Simulation summary

According to r²SCAN, CaMnC₂O₆ (space group R3̄, No. 148) has a calculated width of the largest electronic gap close to E_F of 3.372 eV and a calculated energy of the lowest unoccupied state relative to the highest occupied state of 3.372 eV.
At the r²SCAN level, a Sb-for-Ca substitution in cubic calcium metasilicate perovskite (space group Pm3̄m, No. 221) (1 out of 8) (remark: doubtful: the cell's symmetry or starting geometry may have kept it from a lower structure) shows a mean dopant–neighbour distance over the 12 closest atoms of 2.592 angstrom.
At the r²SCAN level, Sc8CS4 (space group R-3m) shows a near-Fermi-level density of states (DOS, window half-width ≈ 0.4 eV) of 0.538 states/eV per atom.
According to GGA-PBEsol, the (100) face of In₃Ga₂As₂Sb₃ (space group I4̄m2, No. 119) (4.4 Å thick) has a surface energy γ of 0.42 J m-2.
According to r²SCAN, a neutral missing In atom (8-fold site) in Mg₂RhIn₃ (space group Pmma, No. 51) (24-site supercell) has an avg. 1NN radial relaxation around the defect (+ outward, − inward) of -0.135 angstrom and a largest host-atom relaxation distance of 0.352 angstrom.
According to GGA-PBEsol, VNi7 (space group Amm2) has a near-Fermi-level density of states (DOS, window half-width ≈ 0.4 eV) of 1.587 states/eV per atom.
At the SCAN+rVV10 level, a Mn-for-Nb substitution (7-fold site) in Nb₅Te₄ (space group I4/m, No. 87) (1 out of 15) (remark: doubtful: it includes the strain energy of another functional's geometry) shows a substitution energy E_sub of 0.57 eV.
According to GGA-PBEsol, a (010) film of PbO2 (about 15 Å thick) has an IP of 7.32 eV.